GaGe2Sb in I-42d by DFT (LDA) => mean density of states in a window of roughly ±0.2 eV centred on E_F 0.026 states/eV per atom
NiLaO₂ in #123 by hybrid DFT (HSE06) => mean density of states in a window of roughly ±0.2 eV centred on E_F 0.061 states/eV per atom, degree of spin polarisation around E_F 65.74 %, highest spin moment of any atom 1.012 μB